Computed values

formula, symmetry, case, experimental value, theory, remark, specific surface energy [J m-2]
(1 0 0)-oriented MgZnO2 surface, "Pmmn, orthorhombic", film 7.6 angstroms in thickness, -, revTPSS, doubtful: it includes the strain energy of another functional's geometry, 2.0
(11-20)-oriented CdHgSSe surface, "P3m1, trigonal", film 8.6 angstroms in thickness, -, vdW-DF-cx, doubtful: it includes the strain energy of another functional's geometry, 0.4
(1 0 0)-oriented alpha-ThSi2-type LaSi2 surface, -, film 10.7 angstroms in thickness, -, PBEsol, -, 1.2
(1 1 0)-oriented L21 ScAu2In surface, -, film 9.5 angstroms in thickness, -, PET-MAD-S 1.6 (machine-learned potential), -, 1.0
stishovite (SiO2), -, "(1 1 0) face, film 14.8 angstroms in thickness", SiO2 (phase not stated): mean surface energy 0.307 J/m² (silica), non-SCC DFTB (tight binding), -, 0.7
(11-20)-oriented wurtzite GaSb surface, -, film 12.9 angstroms in thickness, -, PBE, doubtful: it includes the strain energy of another functional's geometry, 0.4
(1 0 0)-oriented MnP-type NiSi surface, -, film 5.1 angstroms in thickness, -, SevenNet-0 (machine-learned potential), -, 1.7
(1 1 1)-oriented L12 Pt3Fe surface, "Pm-3m, cubic", film 4.5 angstroms in thickness, -, r2SCAN, not the ground state; doubtful: it includes the strain energy of another functional's geometry, 1.8
(1 0 1)-oriented Co2B surface, "I4/mcm, tetragonal", film 6.4 angstroms in thickness, -, PBEsol, -, 3.1
(1 0 0)-oriented Sr2NiMoO6 surface, "I4/m, tetragonal", film 11.1 angstroms in thickness, -, PBE, not the ground state, 0.9
AgCuGa2O4, P-6m2, "(11-20) surface, 6.0 Å film", -, PBEsol, -, 1.0
(0 1 0)-oriented orthorhombic NiGe surface, "Pnma, orthorhombic", film 3.4 angstroms in thickness, -, SevenNet-l3i5 (machine-learned potential), -, 0.8
pyrolusite (MnO2), -, "(0 0 1) face, film 5.8 angstroms in thickness", -, PBE, not the ground state, 1.4
D022-TiGa3, I4/mmm, "(100) surface, 7.5 Å film", -, SevenNet-l3i5 (machine-learned potential), -, 1.2
(0 0 1)-oriented rock salt LuBi surface, "Fm-3m, cubic", film 9.2 angstroms in thickness, -, r2SCAN, doubtful: it includes the strain energy of another functional's geometry, 0.5
NiAs-type AlAs, P63/mmc, "(11-20) surface, 9.4 Å film", -, PET-OMat-S (machine-learned potential), -, 0.6
(1 0 0)-oriented Ga2Al3P2As3 surface, "Imm2, orthorhombic", film 6.0 angstroms in thickness, -, PBE+D3(BJ), doubtful: it includes the strain energy of another functional's geometry, 1.0
CoNiCuSn, P21/m, "(010) surface, 4.3 Å film", -, MACE-MPA-0 (machine-learned potential), -, 1.1
LaCuCoGe2, I-4m2, "(100) surface, 4.1 Å film", -, PET-OMat-S (machine-learned potential), -, 1.1
(1 0 1)-oriented CuO surface, "P42/mmc, tetragonal", film 15.1 angstroms in thickness, -, rSCAN, doubtful: it includes the strain energy of another functional's geometry, 0.8
(1 1 1)-oriented Cu3Au-type NaPb3 surface, -, film 11.2 angstroms in thickness, -, revPBE+D3(BJ), doubtful: it includes the strain energy of another functional's geometry, 0.7
(1 0 0)-oriented BiSbTe3 surface, "Immm, orthorhombic", film 6.8 angstroms in thickness, -, MACE-MPA-0 (machine-learned potential), -, 0.2
(11-20)-oriented TiAs surface, "P63/mmc, hexagonal", film 9.1 angstroms in thickness, -, PW91, doubtful: it includes the strain energy of another functional's geometry, 1.4
VWN2, Imm2, "(100) surface, 8.4 Å film", -, PBEsol, -, 2.9
(11-20)-oriented Cu2GaInO4 surface, "P-3m1, trigonal", film 4.7 angstroms in thickness, -, PBEsol, -, 0.9
(1 0 0)-oriented LaSH surface, "P4/nmm, tetragonal", film 16.3 angstroms in thickness, -, r2SCAN, -, 1.0
(0 0 1)-oriented FeSi-type OsSi surface, -, film 4.7 angstroms in thickness, -, PET-MAD-S 1.6 (machine-learned potential), -, 2.8
FeB-type TiSi, Pnma, "(100) surface, 9.8 Å film", -, r2SCAN, -, 2.5
(0 0 1)-oriented C54 TiSi2 surface, "Fddd, orthorhombic", film 10.6 angstroms in thickness, -, optB86b-vdW, doubtful: it includes the strain energy of another functional's geometry, 2.2
(1 1 0)-oriented rock salt PbSe surface, -, film 11.0 angstroms in thickness, -, r2SCAN+rVV10, doubtful: it includes the strain energy of another functional's geometry, 0.6
(11-20)-oriented MoN surface, "P63/mmc, hexagonal", film 4.2 angstroms in thickness, -, PET-OMat-S (machine-learned potential), -, 2.1
hexagonal La2O2S, P-3m1, "(11-20) surface, 8.0 Å film", -, WC, doubtful: it includes the strain energy of another functional's geometry, 1.1